Within HSE06+SOC, conduction-band electrons in CaCdPb [P-62m] is found to have a Seebeck coefficient S at T = 900 K and doping concentration 1e+18 cm⁻³ of -57 μV/K, a Seebeck coefficient S at T = 900 K and doping concentration 1e+19 cm⁻³ of -57 μV/K, a Seebeck coefficient S at T = 900 K and doping concentration 1e+20 cm⁻³ of -56 μV/K and a Seebeck coefficient S at T = 900 K and doping concentration 1e+21 cm⁻³ of -34 μV/K. Conduction-band electrons in FOY [Pnma] was studied in HSE06+SOC, where its Seebeck coefficient S at T = 900 K and doping concentration 1e+18 cm⁻³ equals -857 μV/K, its Seebeck coefficient S at T = 900 K and doping concentration 1e+19 cm⁻³ equals -659 μV/K, its Seebeck coefficient S at T = 900 K and doping concentration 1e+20 cm⁻³ equals -460 μV/K and its Seebeck coefficient S at T = 900 K and doping concentration 1e+21 cm⁻³ equals -262 μV/K. Electrons in TlAlSe2 [I4/mcm] was studied in r2SCAN+SOC (remark: The undoped crystal's own electrons and holes change the coefficient by 10 μV/K or more up to 10¹⁸ per cm³ at 900 K, and the second set's often at heavier doping and lower temperature too. Those values hang on the gap, and on giving electrons and holes the same relaxation time. r2SCAN usually makes a gap too narrow. HSE06 gives these bands a gap of 0.79 eV), where its Seebeck coefficient S at T = 900 K and doping concentration 1e+18 cm⁻³ equals -266 μV/K, its Seebeck coefficient S at T = 900 K and doping concentration 1e+19 cm⁻³ equals -308 μV/K and its Seebeck coefficient S at T = 900 K and doping concentration 1e+20 cm⁻³ equals -149 μV/K. Conduction-band electrons in AsAuSn [C2] was studied in r2SCAN+SOC (remark: The undoped crystal's own electrons and holes change the coefficient by 10 μV/K or more up to 10¹⁹ per cm³ at 300 K, up to 10²⁰ at 600 K and up to 10²⁰ at 900 K, and the second set's often at heavier doping and lower temperature too. Those values hang on the gap, and on giving electrons and holes the same relaxation time. r2SCAN usually makes a gap too narrow. HSE06 gives these bands a gap of 0.14 eV), where its Seebeck coefficient S at T = 900 K and doping concentration 1e+18 cm⁻³ equals -34 μV/K, its Seebeck coefficient S at T = 900 K and doping concentration 1e+19 cm⁻³ equals -49 μV/K, its Seebeck coefficient S at T = 900 K and doping concentration 1e+20 cm⁻³ equals -151 μV/K and its Seebeck coefficient S at T = 900 K and doping concentration 1e+21 cm⁻³ equals -107 μV/K. Holes in alpha-quartz-type BeF2 was studied in HSE06+SOC (remark: The holes are so heavy that they may hop rather than move in bands, which the calculation assumes), where its Seebeck coefficient S at T = 900 K and doping concentration 1e+18 cm⁻³ equals 928 μV/K, its Seebeck coefficient S at T = 900 K and doping concentration 1e+19 cm⁻³ equals 730 μV/K, its Seebeck coefficient S at T = 900 K and doping concentration 1e+20 cm⁻³ equals 532 μV/K and its Seebeck coefficient S at T = 900 K and doping concentration 1e+21 cm⁻³ equals 333 μV/K. Holes in ordered Mg0.5Cd0.5S [P3m1] was studied in HSE06+SOC, where its Seebeck coefficient S at T = 900 K and doping concentration 1e+18 cm⁻³ equals 740 μV/K, its Seebeck coefficient S at T = 900 K and doping concentration 1e+19 cm⁻³ equals 542 μV/K, its Seebeck coefficient S at T = 900 K and doping concentration 1e+20 cm⁻³ equals 345 μV/K and its Seebeck coefficient S at T = 900 K and doping concentration 1e+21 cm⁻³ equals 161 μV/K. Within HSE06+SOC, holes in Ag2S4SbY [P2/m] is found to have a Seebeck coefficient S at T = 900 K and doping concentration 1e+18 cm⁻³ of 506 μV/K, a Seebeck coefficient S at T = 900 K and doping concentration 1e+19 cm⁻³ of 432 μV/K, a Seebeck coefficient S at T = 900 K and doping concentration 1e+20 cm⁻³ of 257 μV/K and a Seebeck coefficient S at T = 900 K and doping concentration 1e+21 cm⁻³ of 106 μV/K. Holes in Ag2BeGeS4 [I-4] was studied in r2SCAN+SOC, where its Seebeck coefficient S at T = 900 K and doping concentration 1e+18 cm⁻³ equals 819 μV/K, its Seebeck coefficient S at T = 900 K and doping concentration 1e+19 cm⁻³ equals 620 μV/K, its Seebeck coefficient S at T = 900 K and doping concentration 1e+20 cm⁻³ equals 422 μV/K and its Seebeck coefficient S at T = 900 K and doping concentration 1e+21 cm⁻³ equals 222 μV/K. Within HSE06+SOC, holes in Ag2AsBa2P [P-6m2] is found to have a Seebeck coefficient S at T = 900 K and doping concentration 1e+18 cm⁻³ of 357 μV/K, a Seebeck coefficient S at T = 900 K and doping concentration 1e+19 cm⁻³ of 327 μV/K and a Seebeck coefficient S at T = 900 K and doping concentration 1e+20 cm⁻³ of 158 μV/K. Conduction-band electrons in AlO24P6Ta3 [R3] was studied in r2SCAN+SOC (remark: The electrons are so heavy that they may hop rather than move in bands, which the calculation assumes), where its Seebeck coefficient S at T = 900 K and doping concentration 1e+18 cm⁻³ equals -789 μV/K, its Seebeck coefficient S at T = 900 K and doping concentration 1e+19 cm⁻³ equals -591 μV/K, its Seebeck coefficient S at T = 900 K and doping concentration 1e+20 cm⁻³ equals -392 μV/K and its Seebeck coefficient S at T = 900 K and doping concentration 1e+21 cm⁻³ equals -192 μV/K. Conduction-band electrons in Ga2MgO6Ti [R3] was studied in HSE06+SOC, where its Seebeck coefficient S at T = 900 K and doping concentration 1e+18 cm⁻³ equals -876 μV/K, its Seebeck coefficient S at T = 900 K and doping concentration 1e+19 cm⁻³ equals -678 μV/K, its Seebeck coefficient S at T = 900 K and doping concentration 1e+20 cm⁻³ equals -480 μV/K and its Seebeck coefficient S at T = 900 K and doping concentration 1e+21 cm⁻³ equals -281 μV/K. Within r2SCAN+SOC, holes in Cu2HgSnSe2S2 [C2] (remark: The undoped crystal's own electrons and holes change the coefficient by 10 μV/K or more up to 10¹⁹ per cm³ at 300 K, up to 10²⁰ at 600 K and up to 10²⁰ at 900 K, and the second set's often at heavier doping and lower temperature too. Those values, of which some even have their sign reversed, hang on the gap, and on giving electrons and holes the same relaxation time. r2SCAN can close a real gap. HSE06 gives these bands a gap of 0.49 eV) is found to have a Seebeck coefficient S at T = 900 K and doping concentration 1e+18 cm⁻³ of -45 μV/K, a Seebeck coefficient S at T = 900 K and doping concentration 1e+19 cm⁻³ of -24 μV/K, a Seebeck coefficient S at T = 900 K and doping concentration 1e+20 cm⁻³ of 154 μV/K and a Seebeck coefficient S at T = 900 K and doping concentration 1e+21 cm⁻³ of 155 μV/K. Conduction-band electrons in AsInSeZn [R3m] was studied in HSE06+SOC, where its Seebeck coefficient S at T = 900 K and doping concentration 1e+18 cm⁻³ equals -332 μV/K and its Seebeck coefficient S at T = 900 K and doping concentration 1e+19 cm⁻³ equals -157 μV/K. Within r2SCAN+SOC, conduction-band electrons in Br3Cs [Pnma] (remark: The electrons are so heavy that they may hop rather than move in bands, which the calculation assumes) is found to have a Seebeck coefficient S at T = 900 K and doping concentration 1e+18 cm⁻³ of -807 μV/K, a Seebeck coefficient S at T = 900 K and doping concentration 1e+19 cm⁻³ of -608 μV/K, a Seebeck coefficient S at T = 900 K and doping concentration 1e+20 cm⁻³ of -410 μV/K and a Seebeck coefficient S at T = 900 K and doping concentration 1e+21 cm⁻³ of -207 μV/K. Holes in AsCa2MgP [Cmc21] was studied in r2SCAN+SOC, where its Seebeck coefficient S at T = 900 K and doping concentration 1e+18 cm⁻³ equals 716 μV/K, its Seebeck coefficient S at T = 900 K and doping concentration 1e+19 cm⁻³ equals 518 μV/K, its Seebeck coefficient S at T = 900 K and doping concentration 1e+20 cm⁻³ equals 324 μV/K and its Seebeck coefficient S at T = 900 K and doping concentration 1e+21 cm⁻³ equals 154 μV/K. Within r2SCAN+SOC, holes in MgSe4Y2 spinel is found to have a Seebeck coefficient S at T = 900 K and doping concentration 1e+18 cm⁻³ of 684 μV/K, a Seebeck coefficient S at T = 900 K and doping concentration 1e+19 cm⁻³ of 486 μV/K, a Seebeck coefficient S at T = 900 K and doping concentration 1e+20 cm⁻³ of 291 μV/K and a Seebeck coefficient S at T = 900 K and doping concentration 1e+21 cm⁻³ of 118 μV/K. Holes in Bi2O4Pd [P4/ncc] was studied in HSE06+SOC, where its Seebeck coefficient S at T = 900 K and doping concentration 1e+18 cm⁻³ equals 739 μV/K, its Seebeck coefficient S at T = 900 K and doping concentration 1e+19 cm⁻³ equals 544 μV/K, its Seebeck coefficient S at T = 900 K and doping concentration 1e+20 cm⁻³ equals 345 μV/K and its Seebeck coefficient S at T = 900 K and doping concentration 1e+21 cm⁻³ equals 134 μV/K. Conduction-band electrons in Cu2GeTe3 [Imm2] was studied in r2SCAN+SOC (remark: The undoped crystal's own electrons and holes change the coefficient by 10 μV/K or more up to 10²⁰ per cm³ at 300 K, up to 10²¹ at 600 K and up to 10²¹ at 900 K, and the second set's often at heavier doping and lower temperature too. Those values, of which some even have their sign reversed, hang on the overlap, and on giving electrons and holes the same relaxation time. r2SCAN can close a real gap), where its Seebeck coefficient S at T = 900 K and doping concentration 1e+18 cm⁻³ equals 1 μV/K, its Seebeck coefficient S at T = 900 K and doping concentration 1e+19 cm⁻³ equals 0 μV/K, its Seebeck coefficient S at T = 900 K and doping concentration 1e+20 cm⁻³ equals -5 μV/K and its Seebeck coefficient S at T = 900 K and doping concentration 1e+21 cm⁻³ equals -38 μV/K. Holes in B2C2La [P4/mbm] was studied in r2SCAN+SOC (remark: The undoped crystal's own electrons and holes change the coefficient by 10 μV/K or more up to 10²¹ per cm³ at 300 K, up to 10²¹ at 600 K and up to 10²¹ at 900 K, and the second set's often at heavier doping and lower temperature too. Those values, of which some even have their sign reversed, hang on the overlap, and on giving electrons and holes the same relaxation time. r2SCAN can close a real gap), where its Seebeck coefficient S at T = 900 K and doping concentration 1e+18 cm⁻³ equals -11 μV/K, its Seebeck coefficient S at T = 900 K and doping concentration 1e+19 cm⁻³ equals -11 μV/K, its Seebeck coefficient S at T = 900 K and doping concentration 1e+20 cm⁻³ equals -11 μV/K and its Seebeck coefficient S at T = 900 K and doping concentration 1e+21 cm⁻³ equals -12 μV/K. Within HSE06+SOC, conduction-band electrons in P2PdSi3 [P1] is found to have a Seebeck coefficient S at T = 900 K and doping concentration 1e+18 cm⁻³ of -85 μV/K, a Seebeck coefficient S at T = 900 K and doping concentration 1e+19 cm⁻³ of -212 μV/K and a Seebeck coefficient S at T = 900 K and doping concentration 1e+20 cm⁻³ of -160 μV/K. Within r2SCAN+SOC, holes in Ba2O8Sn3 [C2/m] is found to have a Seebeck coefficient S at T = 900 K and doping concentration 1e+18 cm⁻³ of 779 μV/K, a Seebeck coefficient S at T = 900 K and doping concentration 1e+19 cm⁻³ of 580 μV/K, a Seebeck coefficient S at T = 900 K and doping concentration 1e+20 cm⁻³ of 383 μV/K and a Seebeck coefficient S at T = 900 K and doping concentration 1e+21 cm⁻³ of 190 μV/K. Holes in calcio-olivine (Ca2O4Si) was studied in HSE06+SOC, where its Seebeck coefficient S at T = 900 K and doping concentration 1e+18 cm⁻³ equals 816 μV/K, its Seebeck coefficient S at T = 900 K and doping concentration 1e+19 cm⁻³ equals 618 μV/K, its Seebeck coefficient S at T = 900 K and doping concentration 1e+20 cm⁻³ equals 419 μV/K and its Seebeck coefficient S at T = 900 K and doping concentration 1e+21 cm⁻³ equals 222 μV/K. Holes in NaP2S6Sb [P21] was studied in HSE06+SOC, where its Seebeck coefficient S at T = 900 K and doping concentration 1e+18 cm⁻³ equals 774 μV/K, its Seebeck coefficient S at T = 900 K and doping concentration 1e+19 cm⁻³ equals 576 μV/K, its Seebeck coefficient S at T = 900 K and doping concentration 1e+20 cm⁻³ equals 379 μV/K and its Seebeck coefficient S at T = 900 K and doping concentration 1e+21 cm⁻³ equals 189 μV/K. Holes in HgTe3Zn2 [Cc] was studied in r2SCAN+SOC (remark: The undoped crystal's own electrons and holes change the coefficient by 10 μV/K or more up to 10¹⁸ per cm³ at 900 K, and the second set's often at heavier doping and lower temperature too. Those values hang on the gap, and on giving electrons and holes the same relaxation time. r2SCAN usually makes a gap too narrow. HSE06 gives these bands a gap of 1.14 eV), where its Seebeck coefficient S at T = 900 K and doping concentration 1e+18 cm⁻³ equals 489 μV/K, its Seebeck coefficient S at T = 900 K and doping concentration 1e+19 cm⁻³ equals 403 μV/K, its Seebeck coefficient S at T = 900 K and doping concentration 1e+20 cm⁻³ equals 216 μV/K and its Seebeck coefficient S at T = 900 K and doping concentration 1e+21 cm⁻³ equals 76 μV/K. Within HSE06, holes in HoBi2O4Br [P4/mmm] is found to have a Seebeck coefficient S at T = 900 K and doping concentration 1e+18 cm⁻³ of 725 μV/K, a Seebeck coefficient S at T = 900 K and doping concentration 1e+19 cm⁻³ of 527 μV/K, a Seebeck coefficient S at T = 900 K and doping concentration 1e+20 cm⁻³ of 332 μV/K and a Seebeck coefficient S at T = 900 K and doping concentration 1e+21 cm⁻³ of 156 μV/K. Within r2SCAN+SOC, conduction-band electrons in CrB-type BV (remark: The undoped crystal's own electrons and holes change the coefficient by 10 μV/K or more up to 10²¹ per cm³ at 300 K, up to 10²¹ at 600 K and up to 10²¹ at 900 K, and the second set's often at heavier doping and lower temperature too. Those values hang on the overlap, and on giving electrons and holes the same relaxation time. r2SCAN can close a real gap. HSE06 gives these bands no gap) is found to have a Seebeck coefficient S at T = 900 K and doping concentration 1e+18 cm⁻³ of -38 μV/K, a Seebeck coefficient S at T = 900 K and doping concentration 1e+19 cm⁻³ of -38 μV/K, a Seebeck coefficient S at T = 900 K and doping concentration 1e+20 cm⁻³ of -38 μV/K and a Seebeck coefficient S at T = 900 K and doping concentration 1e+21 cm⁻³ of -36 μV/K. Within HSE06+SOC, holes in Ag2GeTe3 [Cc] is found to have a Seebeck coefficient S at T = 900 K and doping concentration 1e+18 cm⁻³ of -47 μV/K, a Seebeck coefficient S at T = 900 K and doping concentration 1e+19 cm⁻³ of 210 μV/K, a Seebeck coefficient S at T = 900 K and doping concentration 1e+20 cm⁻³ of 225 μV/K and a Seebeck coefficient S at T = 900 K and doping concentration 1e+21 cm⁻³ of 84 μV/K. Within HSE06+SOC, conduction-band electrons in IrO6Y3 [R-3] (remark: The electrons are so heavy that they may hop rather than move in bands, which the calculation assumes) is found to have a Seebeck coefficient S at T = 900 K and doping concentration 1e+18 cm⁻³ of -827 μV/K, a Seebeck coefficient S at T = 900 K and doping concentration 1e+19 cm⁻³ of -629 μV/K, a Seebeck coefficient S at T = 900 K and doping concentration 1e+20 cm⁻³ of -430 μV/K and a Seebeck coefficient S at T = 900 K and doping concentration 1e+21 cm⁻³ of -230 μV/K. Within r2SCAN+SOC, electrons in MgZnSnSe4 [I-4] is found to have a Seebeck coefficient S at T = 900 K and doping concentration 1e+18 cm⁻³ of -474 μV/K, a Seebeck coefficient S at T = 900 K and doping concentration 1e+19 cm⁻³ of -284 μV/K, a Seebeck coefficient S at T = 900 K and doping concentration 1e+20 cm⁻³ of -148 μV/K and a Seebeck coefficient S at T = 900 K and doping concentration 1e+21 cm⁻³ of -93 μV/K. Holes in Ag3RbS2 [C2/m] was studied in HSE06+SOC, where its Seebeck coefficient S at T = 900 K and doping concentration 1e+18 cm⁻³ equals 686 μV/K, its Seebeck coefficient S at T = 900 K and doping concentration 1e+19 cm⁻³ equals 505 μV/K, its Seebeck coefficient S at T = 900 K and doping concentration 1e+20 cm⁻³ equals 309 μV/K and its Seebeck coefficient S at T = 900 K and doping concentration 1e+21 cm⁻³ equals 131 μV/K. Within r2SCAN+SOC, holes in AgScHfS4 [Imma] (remark: The undoped crystal's own electrons and holes change the coefficient by 10 μV/K or more up to 10¹⁸ per cm³ at 900 K, and the second set's often at heavier doping and lower temperature too. Those values hang on the gap, and on giving electrons and holes the same relaxation time. r2SCAN usually makes a gap too narrow. HSE06 gives these bands a gap of 1.55 eV) is found to have a Seebeck coefficient S at T = 900 K and doping concentration 1e+18 cm⁻³ of 607 μV/K, a Seebeck coefficient S at T = 900 K and doping concentration 1e+19 cm⁻³ of 492 μV/K, a Seebeck coefficient S at T = 900 K and doping concentration 1e+20 cm⁻³ of 302 μV/K and a Seebeck coefficient S at T = 900 K and doping concentration 1e+21 cm⁻³ of 134 μV/K. Holes in Ag5O4PTe [P4/nmm] was studied in HSE06+SOC, where its Seebeck coefficient S at T = 900 K and doping concentration 1e+18 cm⁻³ equals 709 μV/K, its Seebeck coefficient S at T = 900 K and doping concentration 1e+19 cm⁻³ equals 512 μV/K, its Seebeck coefficient S at T = 900 K and doping concentration 1e+20 cm⁻³ equals 316 μV/K and its Seebeck coefficient S at T = 900 K and doping concentration 1e+21 cm⁻³ equals 134 μV/K.